{"compound": "Ba2CaF12Mg3", "space_group": "R-3m", "method": "r2SCAN meta-GGA", "electron occupation of the 5p subshell per barium atom": 5.9, "occupied Ba 5p band center relative to the valence band maximum [eV]": -8.93, "electron occupation of the 2p subshell per fluorine atom": 5.8, "occupied F 2p band center relative to the valence band maximum [eV]": -1.29}
{"compound": "NbTa2Ti", "space_group": "Fm-3m", "method": "r2SCAN meta-GGA", "electron occupation of the 3d subshell per titanium atom": 2.8, "band center ε_3d − EF of occupied Ti states [eV]": -1.31, "electron occupation of the 5d subshell per tantalum atom": 4.0, "band center ε_5d − EF of occupied Ta states [eV]": -1.64, "electron occupation of the 4d subshell per niobium atom": 4.4, "band center ε_4d − EF of occupied Nb states [eV]": -1.73}
{"compound": "O6RhSb2", "space_group": "P4_2/mnm", "method": "r2SCAN meta-GGA", "electron occupation of the 2p subshell per oxygen atom": 4.9, "band center ε_2p − EF of occupied O states [eV]": -5.84}
{"compound": "C12H20Cl2PtS2", "space_group": "P2_1/c", "method": "r2SCAN+rVV10", "electron occupation of the 5d subshell per platinum atom": 8.7, "occupied Pt 5d band center relative to the valence band maximum [eV]": -1.84, "electron occupation of the 2p subshell per carbon atom": 3.2, "electron occupation of the 1s subshell per hydrogen atom": 0.7, "occupied H 1s band center relative to the valence band maximum [eV]": -5.26, "electron occupation of the 3p subshell per sulfur atom": 3.9}
{"compound": "Au3Ba2Bi4Zn", "space_group": "P-4m2", "method": "r2SCAN+rVV10", "electron occupation of the 5p subshell per barium atom": 6.0, "band center ε_5p − EF of occupied Ba states [eV]": -14.30, "electron occupation of the 5d subshell per gold atom": 9.7, "band center ε_5d − EF of occupied Au states [eV]": -4.79, "electron occupation of the 3d subshell per zinc atom": 10, "band center ε_3d − EF of occupied Zn states [eV]": -7.75}
{"compound": "Mo5ScW6", "space_group": "Immm", "method": "r2SCAN meta-GGA", "electron occupation of the 3d subshell per scandium atom": 2.1, "band center ε_3d − EF of occupied Sc states [eV]": -1.83, "electron occupation of the 5d subshell per tungsten atom": 4.9, "band center ε_5d − EF of occupied W states [eV]": -2.62, "electron occupation of the 4d subshell per molybdenum atom": 5.2, "band center ε_4d − EF of occupied Mo states [eV]": -2.80}
{"compound": "InSbSn2", "space_group": "I-42d", "method": "r2SCAN+rVV10", "electron occupation of the 5s subshell per indium atom": 1.1, "band center ε_5s − EF of occupied In states [eV]": -6.17, "electron occupation of the 5p subshell per indium atom": 2.0, "band center ε_5p − EF of occupied In states [eV]": -3.13, "electron occupation of the 5s subshell per tin atom": 1.4, "band center ε_5s − EF of occupied Sn states [eV]": -7.72}
{"compound": "GeNbTa", "space_group": "Pnma", "method": "r2SCAN meta-GGA", "electron occupation of the 5d subshell per tantalum atom": 4.1, "band center ε_5d − EF of occupied Ta states [eV]": -2.58, "electron occupation of the 4d subshell per niobium atom": 4.3, "band center ε_4d − EF of occupied Nb states [eV]": -2.48, "electron occupation of the 4s subshell per germanium atom": 1.2, "band center ε_4s − EF of occupied Ge states [eV]": -9.98}
{"compound": "Cs2I4KRb", "space_group": "P2/m", "method": "r2SCAN+rVV10", "electron occupation of the 5p subshell per iodine atom": 5.8, "occupied I 5p band center relative to the valence band maximum [eV]": -0.42}
{"compound": "Au6Ba2GeNi", "space_group": "R-3m", "method": "r2SCAN meta-GGA", "electron occupation of the 4s subshell per germanium atom": 1.6, "band center ε_4s − EF of occupied Ge states [eV]": -9.53, "electron occupation of the 4p subshell per germanium atom": 3.4, "band center ε_4p − EF of occupied Ge states [eV]": -3.98}
{"compound": "O6TiWZn2", "space_group": "R3", "method": "r2SCAN+U", "electron occupation of the 3d subshell per zinc atom": 9.9, "occupied Zn 3d band center relative to the valence band maximum [eV]": -6.42, "electron occupation of the 3d subshell per titanium atom": 1.9, "occupied Ti 3d band center relative to the valence band maximum [eV]": -5.23, "electron occupation of the 5d subshell per tungsten atom": 3.5, "occupied W 5d band center relative to the valence band maximum [eV]": -4.20}
{"compound": "CuFe2Pt3", "space_group": "P4/mmm", "method": "r2SCAN meta-GGA", "electron occupation of the 3d subshell per iron atom": 6.5, "band center ε_3d − EF of occupied Fe states [eV]": -3.38, "electron occupation of the 5d subshell per platinum atom": 9.1, "band center ε_5d − EF of occupied Pt states [eV]": -3.58, "electron occupation of the 3d subshell per copper atom": 9.7, "band center ε_3d − EF of occupied Cu states [eV]": -2.38}
{"compound": "N5Nb5O14Sr10", "space_group": "C2/m", "method": "r2SCAN meta-GGA", "electron occupation of the 4d subshell per niobium atom": 2.8, "band center ε_4d − EF of occupied Nb states [eV]": -5.49, "electron occupation of the 2p subshell per oxygen atom": 5.1, "band center ε_2p − EF of occupied O states [eV]": -5.04, "electron occupation of the 2p subshell per nitrogen atom": 4.3, "band center ε_2p − EF of occupied N states [eV]": -3.46}
{"compound": "Au2Ba6CuRh", "space_group": "R3", "method": "r2SCAN meta-GGA", "electron occupation of the 5d subshell per gold atom": 9.9, "band center ε_5d − EF of occupied Au states [eV]": -4.73}
{"compound": "ClK3OS3W", "space_group": "Pca2_1", "method": "r2SCAN+rVV10", "electron occupation of the 3p subshell per sulfur atom": 4.7, "occupied S 3p band center relative to the valence band maximum [eV]": -1.42, "electron occupation of the 3p subshell per chlorine atom": 5.8, "occupied Cl 3p band center relative to the valence band maximum [eV]": -1.44}
{"compound": "C6H11ClNO2Rh", "space_group": "P-1", "method": "r2SCAN+rVV10", "electron occupation of the 2p subshell per carbon atom": 2.8, "occupied C 2p band center relative to the valence band maximum [eV]": -5.13, "electron occupation of the 2p subshell per oxygen atom": 4.4, "occupied O 2p band center relative to the valence band maximum [eV]": -6.58, "electron occupation of the 3p subshell per chlorine atom": 5.6, "occupied Cl 3p band center relative to the valence band maximum [eV]": -1.99}